First-principles data

Y2C3N6 in C2/m, Ag substituting for Y, 1 in 6 / PBEsol / substitution energy: 9.1 eV
MgZnGaAl2 in I4mm, Pb substituting for Mg, 1 in 5 / PBEsol / substitution energy: 0.7 eV
body-centered tetragonal Pa, substitutional Y, substituted fraction x = 1/32 / PBEsol / substitution energy: 1.0 eV
Sc4ZrNi2Bi in Fmmm, Ag substituting for Bi, 1 in 4 / optPBE-vdW (remark: doubtful: it includes the strain energy of another functional's geometry) / substitution energy: 1.1 eV
barium ruthenium iron oxide (Ba₃RuFe₂O₉) in P3̄m1, #164, substitutional Os impurity at the Fe site, substituted fraction x = 1/4 / r²SCAN-L (remark: doubtful: it includes the strain energy of another functional's geometry) / substitution energy: 0.2 eV
silver bismuth tin sulfide (AgBiSnS₄) in Imma, #74, substitutional Sb impurity at the Sn site, substituted fraction x = 1/4 / LDA / substitution energy: 0.8 eV
hexagonal GaTe in P63/mmc, Pt substituting for Te, 1 in 16 / LDA (remark: doubtful: it includes the strain energy of another functional's geometry) / substitution energy: 1.4 eV
MgCd4S2Se3 in Cm, N substituting for S (next to 4 Cd), 1 in 6 / PBEsol / substitution energy: 3.7 eV
ordered Ga₀.₇₅Al₀.₂₅Se in P3m1, #156, substitutional Bi impurity at the Se site (site 5 of 8), substituted fraction x = 1/24 / r²SCAN+D3(BJ) / substitution energy: 2.6 eV
ordered In₀.₈₇₅Al₀.₁₂₅Sb in P1, #1, substitutional Pb impurity at the In site (site 7 of 7), substituted fraction x = 1/14 / r²SCAN+SOC (remark: doubtful: it includes the strain energy of another functional's geometry) / substitution energy: 0.9 eV
alpha-PbO2-type GeO₂, substitutional Pd impurity at the Ge site, substituted fraction x = 1/8 / WC (remark: doubtful: it includes the strain energy of another functional's geometry) / substitution energy: 4.2 eV
intermetallic Au₃Ag₃Ga in P6₃/m, #176, substitutional Cd impurity at the Ga site, substituted fraction x = 1/4 / PBEsol / substitution energy: -0.1 eV
Ga₄In₂P₅Sb in Cm, #8, substitutional Sn impurity at the Ga site (site 4 of 4), substituted fraction x = 1/12 / PBEsol / substitution energy: 1.3 eV
PtBaAs₂O₈ in C2/m, #12, substitutional Bi impurity at the As site, substituted fraction x = 1/6 / BLYP (remark: doubtful: it includes the strain energy of another functional's geometry) / substitution energy: 2.4 eV
zirconium niobium carbide (ZrNb₃C₄) in R3̄m, #166, substitutional Si impurity at the C site (next to 3 Nb and 3 Zr), substituted fraction x = 1/16 / r2SCAN / substitution energy: 3.4 eV
intermetallic CaAu₂Al in P6₃/mmc, #194, substitutional Hf impurity at the Ca site, substituted fraction x = 1/8 / HSE06 (remark: doubtful: it includes the strain energy of another functional's geometry) / substitution energy: 0.8 eV